Simulation summary

Task: estimate the r2SCAN meta-GGA result for SrZnOS (space group Cmc21).
Answer: maximum longitudinal piezoelectric coefficient e_33* 0.42 C/m2, maximum longitudinal piezoelectric strain coefficient 6.8 pC/N, maximum shear piezoelectric coefficient d 14.2 pC/N, hydrostatic d coefficient magnitude 3.0 pC/N, maximum longitudinal piezoelectric voltage coefficient 79.3 mV m/N and square of the maximum thickness-mode electromechanical coupling factor 2.2 %

Q: What does r2SCAN+U give for triclinic Co₂B₂O₅ (space group No. 2)?
A: The E_hull is 24 meV per atom and the D_calc is 4.16 g/cm³.

Q: What does r2SCAN+rVV10 give for Pb2Bi2Te5 (space group P-3m1)?
A: The 1D u_rms(Pb) at 298 K is 0.146 Å, the 1D u_rms(Bi) at 298 K is 0.121 Å and the 1D u_rms(Te) at 298 K is 0.126 Å.

Task: estimate the r2SCAN meta-GGA result for trigonal AlSrIO₆ (space group No. 163) (T = 600 K).
Answer: lattice thermal conductivity κ_L 4.3 W/(m·K), isotope-pure lattice thermal conductivity (LTC) 4.3 W/(m·K), lattice contribution to the thermal conductivity with 100 nm grains 3.5 W/(m·K), lattice component of thermal diffusivity 1.5 mm²/s, isochoric heat capacity Cv 2.83 MJ/(m³ K) and heat-capacity-weighted anharmonic linewidth (% of frequency) 2.3

Task: estimate the r2SCAN meta-GGA result for monoclinic NbTiLaO₆ (space group No. 5).
Answer: static k value 27.9

Task: estimate the r2SCAN+U result for monoclinic Ni₂LiP₃O₁₀ (space group No. 11).
Answer: 1D u_rms(Li) at 0 K 0.099 Å, 1D u_rms(Ni) at 0 K 0.040 Å, 1D u_rms(P) at 0 K 0.039 Å and 1D u_rms(O) at 0 K 0.056 Å

Task: estimate the r2SCAN+U and HSE06 result for orthorhombic CrNaF₆ (space group No. 62).
Answer: static k value 5.6

Task: estimate the r2SCAN meta-GGA result for monoclinic ZnSeF (space group No. 5).
Answer: mean Zn on-site force constant 154 N/m, mean Se on-site force constant 139 N/m and mean F on-site force constant 109 N/m